DFT results

We ran PBEsol+DMFT on the (112̄0) YMn₂Si surface (R3m) (5.8 Å thin film) and found that its largest long-lived d-shell local moment in the paramagnetic state is 2.421 Bohr magnetons and its largest instantaneous d-electron local moment is 2.920 Bohr magnetons. We ran PBEsol+DMFT on the (100) RuCo₂Cu surface (I4̄m2) (3.5 Å thin film) and found that its largest long-lived d-shell local moment in the paramagnetic state is 1.498 Bohr magnetons, its largest instantaneous d-electron local moment is 1.848 Bohr magnetons and its mass enhancement factor is 3.248. We ran PBEsol+DMFT on La2TiZnBiAsO2 (I212121) and found that its largest long-lived d-shell local moment in the paramagnetic state is 0.547 Bohr magnetons, its largest instantaneous d-electron local moment is 1.736 Bohr magnetons and its mass enhancement factor is 1.357. We ran PBEsol+DMFT on a neutral Mo vacancy in TaMo2CN2 (P-6m2) (24-atom cell) and found that its largest long-lived d-shell local moment in the paramagnetic state is 0.180 Bohr magnetons and its largest instantaneous d-electron local moment is 1.729 Bohr magnetons. We ran PBEsol+DMFT on the (100) ZrVSb surface (I4/mmm) (8.0 Å thin film) and found that its largest long-lived d-shell local moment in the paramagnetic state is 1.029 Bohr magnetons, its largest instantaneous d-electron local moment is 2.256 Bohr magnetons and its mass enhancement factor is 1.553. When CaNb₆Sn₆ (P6/mmm) is calculated with PBEsol+DMFT, the largest long-lived d-shell local moment in the paramagnetic state is 0.103 Bohr magnetons and the largest instantaneous d-electron local moment is 1.740 Bohr magnetons. We ran PBEsol+DMFT on the (110) surface of MnRhPtAl (F-43m) (6.4 Å film) and found that its largest long-lived d-shell local moment in the paramagnetic state is 4.094 Bohr magnetons and its largest instantaneous d-electron local moment is 4.176 Bohr magnetons. We ran PBEsol+DMFT on Heusler TiFe₂Al and found that its largest long-lived d-shell local moment in the paramagnetic state is 0.411 Bohr magnetons and its largest instantaneous d-electron local moment is 1.718 Bohr magnetons. We ran PBEsol+DMFT on In substituting for Al (site 1 of 3) in Pt2NiAl3 (R3m) (1 in 12) and found that its largest long-lived d-shell local moment in the paramagnetic state is 0.151 Bohr magnetons and its largest instantaneous d-electron local moment is 1.036 Bohr magnetons. When Bi_Pt (site 2 of 2) in VPt₃Te₈ (P3̄m1) (1/9 substitution) is calculated with PBEsol+DMFT, the largest long-lived d-shell local moment in the paramagnetic state is 2.420 Bohr magnetons and the largest instantaneous d-electron local moment is 2.772 Bohr magnetons. We ran PBEsol+DMFT on Cr_Sn in stannite AZTS (1/4 substitution) and found that its largest long-lived d-shell local moment in the paramagnetic state is 2.240 Bohr magnetons and its largest instantaneous d-electron local moment is 2.663 Bohr magnetons. When Cu_Cr in CaCrNiAs₂ (I4̄m2) (1/5 substitution) is calculated with PBEsol+DMFT, the largest long-lived d-shell local moment in the paramagnetic state is 1.796 Bohr magnetons and the largest instantaneous d-electron local moment is 2.687 Bohr magnetons. We ran PBEsol+DMFT on Fe2Pt2Pd5 (C2/m) and found that its largest long-lived d-shell local moment in the paramagnetic state is 2.899 Bohr magnetons and its largest instantaneous d-electron local moment is 3.031 Bohr magnetons. When Zn_Fe in L21 FeCo₂Ga (1/8 substitution) is calculated with PBEsol+DMFT, the largest long-lived d-shell local moment in the paramagnetic state is 2.570 Bohr magnetons and the largest instantaneous d-electron local moment is 2.778 Bohr magnetons. We ran PBEsol+DMFT on the (110) surface of BaVS3 (C2221) (11.4 Å film) and found that its largest long-lived d-shell local moment in the paramagnetic state is 0.985 Bohr magnetons, its largest instantaneous d-electron local moment is 1.884 Bohr magnetons and its mass enhancement factor is 2.964. When the (010) Ta₃Mo surface (P2₁/m) (9.2 Å thin film) is calculated with PBEsol+DMFT, the largest long-lived d-shell local moment in the paramagnetic state is 0.078 Bohr magnetons, the largest instantaneous d-electron local moment is 1.758 Bohr magnetons and the mass enhancement factor is 1.023. We ran PBEsol+DMFT on Mo substituting for Ti in cubic SrTiO3 (Pm-3m) (1 in 8) and found that its largest long-lived d-shell local moment in the paramagnetic state is 1.360 Bohr magnetons and its largest instantaneous d-electron local moment is 1.946 Bohr magnetons. We ran PBEsol+DMFT on MnCo (Pmma) and found that its largest long-lived d-shell local moment in the paramagnetic state is 0.427 Bohr magnetons, its largest instantaneous d-electron local moment is 2.089 Bohr magnetons and its mass enhancement factor is 1.544. When S_N (site 3 of 7) in V₂W₆CN₇ (P3m1) (dopant: S, 4.76%) is calculated with PBEsol+DMFT, the largest long-lived d-shell local moment in the paramagnetic state is 0.180 Bohr magnetons and the largest instantaneous d-electron local moment is 1.726 Bohr magnetons. When Hf₄Pd (I4/mmm) is calculated with PBEsol+DMFT, the largest long-lived d-shell local moment in the paramagnetic state is 0.025 Bohr magnetons, the largest instantaneous d-electron local moment is 0.794 Bohr magnetons and the mass enhancement factor is 1.003. When Pd substituting for Ir (next to 4 In and 8 Ir) in Ir6InAl (P4/mmm) (1 in 24) is calculated with PBEsol+DMFT, the largest long-lived d-shell local moment in the paramagnetic state is 0.000 Bohr magnetons and the largest instantaneous d-electron local moment is 0.752 Bohr magnetons. When TiTaRuAl₅ (P4/mmm) is calculated with PBEsol+DMFT, the largest long-lived d-shell local moment in the paramagnetic state is 0.179 Bohr magnetons, the largest instantaneous d-electron local moment is 1.619 Bohr magnetons and the mass enhancement factor is 1.117. We ran PBEsol+DMFT on the (001) surface of Co2Pt (I41/amd) (5.5 Å film) and found that its largest long-lived d-shell local moment in the paramagnetic state is 1.627 Bohr magnetons and its largest instantaneous d-electron local moment is 1.905 Bohr magnetons. When FeCo₄ (P3̄m1) is calculated with PBEsol+DMFT, the largest long-lived d-shell local moment in the paramagnetic state is 1.638 Bohr magnetons and the largest instantaneous d-electron local moment is 2.335 Bohr magnetons.